Simulation summary

## C6H13Cl2Fe2NO11 in Cc
r²SCAN+U+rVV10 results
elastic constant (C44): 11.8 GPa
elastic constant (C55): 8.4 GPa
elastic constant (C66): 6.7 GPa
elastic constant (C15): 2.2 GPa
elastic constant (C25): -0.6 GPa
elastic constant (C35): -0.3 GPa

## Gd3InN in Pm-3m
r2SCAN results
nearest neighbours (Gd–N): 2.44 Å
nearest neighbours (Gd–In): 3.45 Å

## SrGeF4 in P4/nmm
r²SCAN+rVV10 shifted to the HSE06 gap results
refractive index at 589 nm (across c): 1.75
refractive index at 589 nm (along c): 1.66

## MgHf4Zn5 in P4/mmm
r2SCAN results
remark: metallic, and in good metals electrons carry most of the heat
bulk over shear modulus: 2.39
longitudinal sound speed: 4.03 km/s
transverse sound speed: 2.09 km/s
mean sound speed: 2.34 km/s
Debye temperature: 268 K
minimum lattice thermal conductivity: 0.68 W/(m K)

## KNa2TaS4 in Pmn2_1
r²SCAN+rVV10 results
nearest neighbours (Ta–S): 2.27 Å
nearest neighbours (Na–S): 2.71 Å
nearest neighbours (K–S): 3.10 Å

## Y2BiSe in R-3m
r²SCAN+rVV10 results
absorption of a small sphere in water (400 to 700 nm): 13 μm²/μm³
absorption of a small sphere in water (700 to 1350 nm): 12 μm²/μm³

## YScNi2Al4 in Amm2
r2SCAN results
electrons per atom (filled shells, Y 4d): 2.3
band centre from the Fermi level (filled shells, Y 4d): -2.31 eV
electrons per atom (filled shells, Sc 3d): 1.8
band centre from the Fermi level (filled shells, Sc 3d): -1.76 eV
electrons per atom (filled shells, Ni 3d): 8.9
band centre from the Fermi level (filled shells, Ni 3d): -2.21 eV

## In2Sn in Fm-3m
r2SCAN results
colour CIELAB (L*): 84
colour CIELAB (a*): 4
colour CIELAB (b*): -9
colour CIELAB (C*): 10

## KLi3O2 in P2_1/c
r2SCAN results
nearest neighbours (Li–O): 1.83 Å
nearest neighbours (K–Li): 2.63 Å

## vaesite (NiS2)
r2SCAN results
Curie Weiss temperature: -359 K
measured: Curie-Weiss temperature -1025 K (vaesite, fit to 90-435 K data, magnetic susceptibility)

## HfTiAuN in Cmcm
r2SCAN results
absorption of a small sphere in water (400 to 700 nm): 15 μm²/μm³
absorption of a small sphere in water (700 to 1350 nm): 4.7 μm²/μm³

## Gd3Al5O12 in Ia-3d
r2SCAN results
quadrupole coupling size (O): 1.81 MHz
highest NQR line (O): 0.494 MHz

## Lu4Zr3O12 in P1
r²SCAN shifted to the HSE06 gap results
refractive index at 589 nm (at 56° from b): 2.02
refractive index at 589 nm (at 20° from a): 2.05
refractive index at 589 nm (at 35° from c): 2.06

## NaAgSe in P4/nmm
HSE06 results
theoretical band gap: 0.94 eV

## RbNbNiS3 in P21/m
r2SCAN results
states at the Fermi level: 0.079 per eV per atom

## CuAu2Zn6 in Immm
r2SCAN results
states at the Fermi level per eV per atom of its element (Cu 3d): 0.064
states at the Fermi level per eV per atom of its element (Au 5d): 0.051
states at the Fermi level per eV per atom of its element (Zn 3d): 0.006

## C6H6CuIN2O in P2_1/c
r²SCAN+rVV10 results
electrons per atom (filled shells, N 2p): 3.6
band centre from the valence band top (filled shells, N 2p): -6.29 eV
electrons per atom (filled shells, H 1s): 0.6
band centre from the valence band top (filled shells, H 1s): -7.67 eV
electrons per atom (filled shells, I 5p): 5.5
band centre from the valence band top (filled shells, I 5p): -3.13 eV

## CsBe2PH2 in Cmcm
r2SCAN results
mean Bader basin volume (Cs): 39.3 Å³
mean Bader basin volume (Be): 2.1 Å³
mean Bader basin volume (P): 37.6 Å³
mean Bader basin volume (H): 12.8 Å³

## La6Pd2PtN in P21/c
r2SCAN results
formation energy: -0.87 eV per atom

## V3Mo2Cr in Cmmm
r2SCAN results
resistivity times mean free path along worst axis: 14.2 ×10⁻¹⁶ Ω m²

## NdMo6S8 in R-3
r2SCAN results
volume: 18.6 Å³ per atom

## NaLaSeS in R3m
r²SCAN+rVV10 results
electron density of states mass: 1.5 m_e
effective density of conduction states at 300 K: 4.8e+19 per cm³
distance to the next conduction band: 1.11 eV
hole mass: 1.7 m_e
hole density of states mass: 4.9 m_e
effective density of valence states at 300 K: 2.7e+20 per cm³

## Hf2ZrFe in Cmcm
r2SCAN results
mean Bader charge (Hf): 0.60 e
mean Bader charge (Zr): 0.81 e
mean Bader charge (Fe): -2.00 e

## Ti2CTe in R3m
r2SCAN results
permittivity at 633 nm (ε1): 4.2
permittivity at 633 nm (ε2): 16

## Mg6PdSn in P4/mmm
r2SCAN results
mean Bader basin volume (Mg): 8.7 Å³
mean Bader basin volume (Pd): 57.7 Å³
mean Bader basin volume (Sn): 51.1 Å³

## Mg3FeO4 in Fmmm
r²SCAN+U results
formation energy: -2.63 eV per atom

## HfFeIrSn in F-43m
r2SCAN results
volume: 16.4 Å³ per atom

## Sc4RhPt2 in R-3m
r2SCAN results
unscreened plasma energy of free electrons: 3.73 eV
least unscreened plasma energy over polarisations: 3.58 eV
lowest plasmon: 11.93 eV
plasmonic quality −ε1/ε2 at 633 nm: 0.23
sunlight absorbed by an opaque piece: 47 %
daylight through a 10 nm film: 34 %

## NdAu2In in Fm-3m
r2SCAN results
reflectance (450 nm): 42 %
reflectance (550 nm): 69 %
reflectance (633 nm): 77 %
reflectance (650 nm): 78 %

## Ca4N2Te in Cmcm
r2SCAN results
bulk over shear modulus: 1.73
longitudinal sound speed: 5.52 km/s
transverse sound speed: 3.15 km/s
mean sound speed: 3.51 km/s
Debye temperature: 377 K
minimum lattice thermal conductivity: 0.86 W/(m K)

## Hf2NiPd in C2/m
r2SCAN results
absorption of a small sphere in water (400 to 700 nm): 17 μm²/μm³
absorption of a small sphere in water (700 to 1350 nm): 5.2 μm²/μm³

## LiGaP2Se6 in P-31c
r²SCAN + spin-orbit coupling results
valence spin splitting: 0.00 meV
valence spin splitting coefficient α: 0.00 eV Å
conduction spin splitting: 0.00 meV
conduction spin splitting coefficient α: 0.00 eV Å